First-principles data

[hybrid DFT (HSE06)] Co3AuSn2, (10-10) film, about 11 Å thick (on the ordered crystal's own axes), with Bi for the outermost Sn (remark: doubtful): work function = 4.01 eV